hydroxylated α-Al2O3(0001), with 15.3 bridging OH per nm², surface O atom (bonded to 2 Al, and to Ti of the adsorbate; level with the adsorbate-free surface's top heavy atom; one of 3 alike) beside the adsorbed product of the step O-H* + (O)2TiCl2* → (O)3TiCl* + HCl (earlier: TiCl4 binds at O-H and loses Cl as HCl, then the grafted group loses Cl as HCl to another O-H), coverage 0.73 per nm² by r2SCAN ΔSCF on r2SCAN+rVV10 geometries (remark: its lab check passed, but had no case like this; the product may have lower forms) -> O 1s core ionization energy (relative to the vacuum level of the surface with no adsorbate, calibrated using one experimental peak) 534.46 eV, O 1s binding energy shift relative to the substrate peak 0.22 eV, O 1s core-level shift excluding final-state screening, relative to the same line of the substrate 0.57 eV, final-state contribution to the O 1s core-level shift relative to the substrate peak -0.35 eV
surface reaction SiH3N(CH3)2(a) → SiH2N(CH3)2(a) + H(a) on the Si termination of NiSi2(111) in the presence of 15.6 preadsorbed Si atoms per nm², 1.15 nm² surface supercell by rev-vdW-DF2 (remark: the surface itself rearranges; the layer rearranges into a lower form than its reference; a lower path, on which other bonds change too, may exist) -> Si–H distance in the transition state, breaking bond 1.89 Å, TS imaginary mode frequency with a frozen slab (absolute value) 489 cm-1, q_Bader(ads) at the TS -0.83 e, zero-point energy contribution to the forward activation barrier -0.14 eV
interstitial Zn near the interface of amorphous HfO2 on amorphous In3GaZn2O8, 2.9 Å into the amorphous HfO2 from interface 2, bonded to 5 O at charge +2 by hybrid DFT (HSE06) (remark: one site in one model) -> total spin magnetization in charge state +2 0.00 Bohr magnetons, minimum bond length at the Zn atom (Zn–O bond), charge state +2 1.944 Å, IAO partial charge on Zn (charge state +2) 1.52 e
a shorted capacitor of wurtzite Al0.67Sc0.33N (0001) between Mo(110) electrodes, 8 cation planes thick, ordered alloy with zigzag chains of the rarer cation, bcc Mo strained to fit the film, abrupt single-domain model, with Al in place of all the outermost cations at its top interface, polarized toward the top interface, at the interface that the polarization points away from by r2SCAN+rVV10 (remark: not checked against measurements) -> number of contacts per unit area between film N and electrode Mo atoms 19.3 per nm², smallest interatomic separation between film-side N and electrode-side Mo 2.07 Å, average N(film)–Mo(electrode) bond length 2.33 Å, number of contacts per unit area between film Al and electrode Mo atoms 13.3 per nm², smallest interatomic separation between film-side Al and electrode-side Mo 2.66 Å, average Al(film)–Mo(electrode) bond length 2.92 Å
fluorinated monoclinic HfO2(-111) with a surface F density of 18.3 × 10¹⁴ cm⁻², surface Hf atom (bonded to 4 F and 4 O; 2.2 Å below the adsorbate-free surface's top heavy atom) beside intact adsorbed SiH3(NiPr2), θ = 0.76 nm⁻² by r2SCAN ΔSCF on r2SCAN+rVV10 geometries (remark: its lab check passed, but had no case like this; the surface is metastable, as it has a lower form; a bond of the surface opens; less sure for a transition metal in a compound) -> Hf 4f7/2 core-level shift excluding final-state screening, relative to the same line of the substrate 0.66 eV
wurtzite ZnO in P63mc, Pt on Zn's site, charge -1, spin 1/2, about Cs symmetry, nucleus: Zn with 4 O at 1.95 to 2.02 Å, 3.73 Å from the atom with the most spin by r2SCAN on HSE06 geometries -> ⁶⁷Zn quadrupolar coupling constant C_Q 9.56 MHz, spin-up minus spin-down electron count in the atom's Voronoi cell 0.008 electrons
slab model of the monoclinic ZrO2 (001) surface (P21/c, free-standing, 6 cation layers), bare 2×1 supercell of 54 Å² with 1 Ge substituting for Zr, dopants in cation layer 2 from the surface by LDA on r2SCAN+rVV10 geometries (remark: the same calculation in r2SCAN+rVV10 missed its lab check; the doped film is only metastable with the dopants in the middle) -> E(Ge at site) − E(Ge at mid-film), negative if favorable -0.220 eV per Ge
the reaction H2* → 2 H* on Al/Co-terminated CoAl(110) precovered with 7.7 CH3 per nm², 0.91 nm² cell by harmonic transition-state theory on rev-vdW-DF2 (remark: this method missed its lab check on clean surfaces' barriers; it may split as it lands) -> log10(k_f/s⁻¹) at 200 °C -1.9, log10(k_f/s⁻¹) at 300 °C 0.2, log10(k_f/s⁻¹) at 400 °C 1.6
amorphous InGaZnO_x (In/Ga/Zn molar ratio 1/4/1), O atom (bonded to 2 Ga and 1 Zn at 1.85 to 1.92 Å), quenched structure 4, no defects by HSE06 on r2SCAN geometries (remark: such values missed their lab check; a learned potential made the glass) -> NQCC C_Q for ¹⁷O 5.04 MHz
bare Rh(111), band of the symmetric Rh-C stretch of CH2 bonded to C and two Rh (mixed with the skeletal bend at CH2 bonded to C and two Rh; skeletal bend at Rh bonded to C and 9 Rh; one mode per cell) at the reacting site before the step Et* + H* → C2H6 (earlier: C2H6 dissociates at a bond to H), 1.0 nm² cell by DFT (PBEsol) (remark: such values missed their lab check in r2SCAN+rVV10) -> harmonic frequency 428 cm-1
Ti(0001)-supported Pd6 cluster, lowest-energy structure found, unreacted with the surface by DFT (PBEsol) (remark: the same calculation in r2SCAN+rVV10 missed its lab check; the program warned about an electronic state; the slab's magnetism may be an artefact) -> E_b = [n E_adatom/slab − E_cluster/slab − (n − 1) E_slab]/n 0.06 eV, energy per atom relative to the bulk metal -1.06 eV, binding energy per atom relative to free atoms (positive = bound) 5.50 eV, binding energy relative to separate adsorbed clusters of 3 and 3 atoms (positive if bound) 0.22 eV
dimerized Ge(100) (2×1) with a single Cl chemisorbed on every dimer atom, one impact of a neutral 25 eV Ar atom, normal incidence, aimed 0.1 Å from the highest Ge atom, on a line passing 0.70 Å from an Cl 2.0 Å above the top and 0.10 Å from an Ge at the top, slab at 0 K by r2SCAN molecular dynamics (remark: one trajectory, not a mean) -> maximum depth d_max of Ar below the topmost host atom (negative above it) -2.27 Å, projectile–Cl distance of closest approach 1.66 Å, projectile–Ge distance of closest approach 2.63 Å, peak recoil kinetic energy of any single Ge atom in the slab 2.09 eV, peak recoil kinetic energy of any single Cl atom in the slab 16.31 eV
amorphous In-Ga oxide (In:Ga = 1:1), O atom (of a hydroxyl; neighbours In at 2.18 Å (which has 5 O), In at 2.18 Å (6 O), In at 2.39 Å (6 O); H at 0.976 Å; 0.98 Å from the defect) at interstitial H (charge +1; as a hydroxyl; nearest metals In at 2.5 Å, In at 2.6 Å, In at 2.7 Å, Ga at 2.8 Å and Ga at 2.8 Å) by DFT (r2SCAN) (remark: such values missed their lab check; a learned potential made the glass; includes a lasting rearrangement of the glass) -> NQCC C_Q for ¹⁷O -5.27 MHz, quadrupolar asymmetry parameter η_Q 0.56
the aqueous cleavage of the Si-O bond of Si(OSiH3)2(O⁻)-OSiH3 (a cluster model of SiO2 in an alkali) by HF with H3O⁺, 3 further explicit waters, etchant at 1 mol/L, its parts already together, associative path by ωB97M-V/C-PCM//B3LYP-D4 (remark: this method missed its lab check) -> Gibbs free energy of the reactant complex relative to the separated reactants at 25 °C -102.5 kJ mol⁻¹, ΔG‡(TS1) vs. separated reactants (Si–F formation + H transfer, 25 °C) -58.4 kJ mol⁻¹, free-energy difference at 25 °C (first intermediate, an adduct, minus separated reactants) -76.7 kJ mol⁻¹, Gibbs free energy change from the separated reactants to the second intermediate, an adduct, at 25 °C -78.2 kJ mol⁻¹, Gibbs energy ΔG of the post-reactive complex relative to the reactants at infinite separation (25 °C) -102.2 kJ mol⁻¹
reaction Sc(Me-amd)Cp2* + H* → ScCp2* + HMe-amd* on Sc/Si-terminated ScSi(010) (axes c < a < b), HMe-amd: N,N'-dimethylacetamidine, Me-amd: N,N'-dimethylacetamidinate by r2SCAN+rVV10//rev-vdW-DF2 (remark: this method puts whole depositions too far uphill; an adsorbate's ring lies on the surface, and has nearly left its metal) -> reaction energy with each species adsorbed separately 1.14 eV
Zn_4 on clean TaC(100), lowest-energy structure found, unreacted with the surface by DFT (PBEsol) (remark: the same calculation in r2SCAN+rVV10 missed its lab check) -> E_b = [n E_adatom/slab − E_cluster/slab − (n − 1) E_slab]/n 0.56 eV, ΔE for detaching one adatom to infinite separation on the surface 0.84 eV, energy per atom relative to the bulk metal 0.37 eV, binding energy per atom relative to free atoms (positive = bound) 1.21 eV, binding energy relative to separate adsorbed clusters of 2 and 2 atoms (positive if bound) 1.01 eV
monoclinic ZrO2 in P21/c, Ga on Zr's site, charge +2, spin 3/2, about C1 symmetry, nucleus: O with 1 Ga at 2.17 Å and 2 Zr at 2.29 to 2.36 Å, with the most spin by hybrid DFT (HSE06) (remark: a lower, rearranged state exists) -> PAW-sphere p spin population of the atom 0.740 electrons
amorphous Ga-Zn oxide (Ga:Zn = 1:2), Zn atom (bonded to 4 O; 3.67 Å from the defect) at an O vacancy holding one H (charge -1; as H on metal; the missing O was bonded to 1 Ga and 3 Zn; nearest metals Ga at 1.7 Å, Zn at 1.9 Å, Zn at 2.1 Å, Zn at 2.3 Å and Ga at 3.5 Å) by LAK on r2SCAN geometries (remark: such values missed their lab check; a learned potential made the glass; metals trap two of the electrons, and in HSE06 such forms are almost never as stable as charge +1) -> electric quadrupole interaction constant C_Q(⁶⁷Zn) -6.8 MHz
substitutional carbon on the silicon site in the vicinity of the polar-face 4H-SiC/SiO2 interface, Si-face (0001) 4H-SiC/a-SiO2 interface 1, site 2.1 Å into the SiO2, bonded to 4 O by hybrid DFT (HSE06) (remark: one site in one model; shallow levels aren't counted; includes a wider rearrangement of the stack) -> energetically favoured defect charge q throughout the energy gap of 4H-SiC 0.00 e
cubic diamond (C), substitutional tin atom neighboring a substitutional oxygen atom, charge +1, spin 1/2, about Cs symmetry, nucleus: C with 4 C at 1.53 to 1.54 Å, 3.7 Å from the atom with the most spin, mean of 2 alike by hybrid DFT (HSE06) -> isotropic ¹³C hyperfine coupling constant 11.0 MHz, ¹³C anisotropic hyperfine parameter b (A∥ = a + 2b) 1.58 MHz, spin-up minus spin-down electron count in the atom's Voronoi cell 0.011 electrons, l = 0 projected spin population in the atom's PAW sphere 0.002 electrons, PAW-sphere p spin population of the atom 0.006 electrons
4H-SiC in P63mc, Mg on Si's site next to vanadium (V, which isn't a vacancy) on Si's site, 4H polytype, charge 0, spin 1/2, on the hexagonal site of Si and the quasi-cubic site of Si, about C1 symmetry, nucleus: Mg with 4 C at 2.06 to 2.16 Å, part of the defect, 2.16 Å from the atom with the most spin by hybrid DFT (HSE06) -> ²⁵Mg NQCC -12.8 MHz, electric field gradient asymmetry parameter 0.72, spin-up minus spin-down electron count in the atom's Voronoi cell 0.049 electrons, l = 0 projected spin population in the atom's PAW sphere -0.003 electrons, PAW-sphere p spin population of the atom 0.017 electrons, atomic d spin population ρ_d (PAW sphere) 0.007 electrons
the reaction CH3N* → CH3* + N* on Al-terminated D023-ZrAl3(110) by rev-vdW-DF2 (remark: not checked against measurements) -> reaction energy with each species adsorbed separately -0.17 eV
clean bixbyite In2O3(111) surface, surface In atom (bonded to 5 O, and to Cl of the adsorbate; 0.9 Å below the adsorbate-free surface's top heavy atom; one of 2 alike) beside reacted Cl2 (split into Cl (on O) and Cl (on In)), θ = 0.56 nm⁻² by r2SCAN on r2SCAN+rVV10 geometries (remark: other products may be lower) -> Bader effective charge of indium in the ground state 1.91 e, net Bader charge of the core-ionized indium atom, core-hole charge included 2.32 e
amorphous In-Zn oxide (In:Zn = 1:5), Zn atom (bonded to 5 O; 3.79 Å from the defect) at interstitial H (charge -1; as H on metal; nearest metals In at 1.8 Å, Zn at 1.8 Å, Zn at 2.8 Å, Zn at 2.9 Å and Zn at 3.0 Å) by HSE06 on r2SCAN geometries (remark: such values missed their lab check; a learned potential made the glass; usually not the lowest form at this charge) -> electric quadrupole interaction constant C_Q(⁶⁷Zn) 33.6 MHz
the aqueous cleavage of the Si-H bond of Si(SiH3)3-H (a cluster model of silicon) by HF2⁻, 2 further explicit waters, etchant at 1 mol/L, associative path by ωB97M-V/SMD//B3LYP-D4 (remark: this method missed its lab check) -> Gibbs free energy of the reactant complex relative to the separated reactants at 25 °C 31.8 kJ mol⁻¹, G(TS1) − G(separated reactants) for Si–F formation at 25 °C 73.5 kJ mol⁻¹, free energy ΔG of the reaction intermediate referenced to infinitely separated reactants (adduct, 25 °C) 65.0 kJ mol⁻¹, Gibbs energy ΔG of the post-reactive complex relative to the reactants at infinite separation (25 °C) -37.1 kJ mol⁻¹
amorphous InGaZnO_x (In/Ga/Zn molar ratio 2/1/3), Zn atom (bonded to 3 O; to 4 O without the defect; 2.72 Å from the defect) at an O vacancy (charge +2; the missing O was bonded to 2 In and 2 Zn; nearest metals In at 2.3 Å, In at 2.6 Å, Zn at 2.7 Å, Zn at 3.0 Å and Zn at 3.1 Å) by HSE06 on r2SCAN geometries (remark: such values missed their lab check; a learned potential made the glass) -> electric quadrupole interaction constant C_Q(⁶⁷Zn) 50.7 MHz
(101) surface of α-cristobalite SiO2 with a single-silanol density of 4.9 nm⁻², O atom (in C9H24N3O3Zr; bonded to H and O) of the adsorbed product of the step O-Zr(NEtMe)3* + O3 → O-Zr(NEtMe)2(NMeCHMe-OOOH)* (earlier: Zr(NEtMe)4 binds at O-H and loses NEtMe as HNEtMe), θ = 0.61 nm⁻² by r2SCAN on r2SCAN+rVV10 geometries (remark: the product may have lower forms; less sure, as electrons probably drifted into a level that the hole pulls down) -> net Bader charge of the core-ionized oxygen atom, core-hole charge included -0.45 e, change in adsorbate Bader electron population from the ground state to the core-hole state (overestimates electron transfer) 0.09
B_Si substituent at a Si dangling-bond site with three N back-bonds near the Si3N4/polar-GaN interfaces, 1.0 Å deep in a-Si3N4 on N-face GaN (000-1), interface 2 by hybrid DFT (HSE06) (remark: one site in one model; shallow levels aren't counted) -> q (E_VBM ≤ E_F ≤ E_CBM, GaN) 0.00 e
beta-Si3N4 in #176, silicon-site phosphorus neighboring silicon-site germanium, charge 0, spin 1/2, about C1 symmetry, nucleus: Ge with 4 N at 1.86 to 2.02 Å, part of the defect and with the most spin by r2SCAN on HSE06 geometries (remark: this charge is never the stable one; the isotropic part lacks core polarization) -> isotropic ⁷³Ge hyperfine constant -686 MHz, anisotropic ⁷³Ge hyperfine coupling constant b (A∥ = a + 2b) -11.7 MHz
hydroxylated anatase TiO2(001), with 4.7 terminal OH per nm², N atom (in C8H25N4Ti; bonded to 2 C and Ti; accepting an H bond from O; one of 3 alike) of reacted Ti(NMe2)4 (turned into C8H25N4Ti (with H from the slab, on O)), coverage 0.78 per nm² by r2SCAN+rVV10 (remark: the real surface's full reconstruction is left out; other products may be lower) -> N–C bond length 1.46 Å, N–Ti bond length 1.99 Å, length of the hydrogen bond accepted from oxygen, measured between H and the acceptor 1.69 Å, height relative to the topmost heavy atom of the surface before adsorption 2.1 Å
amorphous InGaZnO_x (In/Ga/Zn molar ratio 1/2/1), O atom (neighbours Ga at 1.87 Å (which has 4 O), Zn at 1.92 Å (4 O), Zn at 1.97 Å (4 O), Zn at 2.06 Å (4 O)), pristine structure from quench run 7, 1 eV line broadening, absolute energy scale set by the measured peak of ZnO by r2SCAN with a full core hole (remark: not checked against measurements; a learned potential made the glass) -> absorption cross-section at the only O K-edge peak 1.34 Mb
the reaction Al(CH3)2Cl* → Al(CH3)2* + Cl* on Al-terminated Al3Ti(110) precovered with 10.0 Cl per nm², 1.4 nm² cell by r2SCAN+rVV10//rev-vdW-DF2 (remark: the same calculation in rev-vdW-DF2 missed its lab check on clean surfaces' barriers; the surface itself rearranges; the layer rearranges into a lower form than its reference; an adsorbed state may be short-lived; counts from the reactant's rearranged layer; may include a further rebuilding of the surface; the reactant is unbound in this method, so this means little) -> reaction barrier measured from the adsorbed reactant 0.10 eV